Simulation summary

r2SCAN linear response gives LaBi3Fe4O12 in Pm (transition: Néel) a mean-field Néel temperature T_N from linear-response theory of 836 K, a Curie-Weiss temperature from linear response of -794 K, an energy width of the spin-wave dispersion from a linear-response (LR) calculation of 96 meV and a spin-wave speed c from linear-response exchange parameters of 33.3 km/s.

r2SCAN linear response, mean field gives cubic MnNi$_{3}$O$_{4}$ in #221 a mean-field Néel temperature T_N from linear-response theory of 512 K.

r2SCAN linear response, mean field gives distorted infinite-layer FeCaO$_{2}$ a mean-field Néel temperature T_N from linear-response theory of 579 K.

r2SCAN linear response, mean field predicts that cubic PdO in #225 has a mean-field Néel temperature T_N from linear-response theory of 990 K.

r2SCAN linear response gives Sr2HfReO6 in Pmc21 (transition: Néel) a mean-field Néel temperature T_N from linear-response theory of 1288 K, a Curie-Weiss temperature from linear response of -998 K, an energy width of the spin-wave dispersion from a linear-response (LR) calculation of 285 meV and a spin-wave speed c from linear-response exchange parameters of 109.5 km/s.

r2SCAN linear response, mean field gives Co3Fe4AlO12 in R3c a mean-field Néel temperature T_N from linear-response theory of 849 K.

r2SCAN linear response, mean field predicts that hexagonal NiO in #194 (transition: Néel) has a mean-field Néel temperature T_N from linear-response theory of 574 K.

r2SCAN linear response, mean field gives trigonal FeSmN$_{2}$ in #152 a mean-field Néel temperature T_N from linear-response theory of 2468 K.